LaZrTe3 (C2/m) by MS1 → N(E) within ~0.4 eV of EF 0.510 states/eV per atom
In2Ga2BAs5 (Cm), neutral As vacancy (site 5 of 5), 50-atom cell, from the pure elements by r²SCAN+D3(BJ)-ATM (remark: doubtful: it includes the strain energy of another functional's geometry) → formation energy 1.85 eV
WMn2Ga (P4/mmm), (110) surface, 8.4 Å film by r²SCAN (remark: doubtful) → surface energy 1.87 J m-2
Ti2WMoC4 (11-20) surface (R3m), 4.6 Å thick by GGA-PBEsol → E_vac − EF 4.39 eV
CaIn6Ga (P4/mmm), neutral vacancy on the indium sublattice (site 1 of 2), 32-atom host supercell, chemical potentials taken from the elemental phases by rev-vdW-DF2 (remark: doubtful: it includes the strain energy of another functional's geometry) → formation energy 0.70 eV
Ti2N (10-11) surface (P-31m), 9.7 Å thick by PBEsol+DMFT → largest lasting magnetic moment of any d shell in the paramagnetic regime 0.336 μB, maximum equal-time d-shell moment 1.597 μB, ratio of the quasiparticle effective mass to the band mass 1.264
Ba4SrO5 (I4/m) by HSE → calculated largest eigenvalue gap in the neighborhood of the Fermi level 3.515 eV, calculated energy separation between the highest filled and lowest empty states 3.515 eV
Ga4N3P (R3m), neutral Ga vacancy (site 2 of 4), 32-atom cell by HSE → N(E) within ~0.4 eV of EF 0.175 states/eV per atom
Ag8Cu (R-3), (0001) surface, 13.8 Å film by HISS → E_vac − EF 4.30 eV
Ga4Se3Te3 (Cm), (010) surface, 6.1 Å film by WC → ionization potential (IP) 5.25 eV
Ca2LaCu4Ga2 (C2/m) by PET-OMat-S (machine-learned potential) → bulk modulus B 59 GPa
CdZn7S8 (Pm), substitutional indium on the zinc site (site 4 of 7), 1 out of 14 by r²SCAN+SOC (remark: doubtful: it includes the strain energy of another functional's geometry) → substitution energy 1.97 eV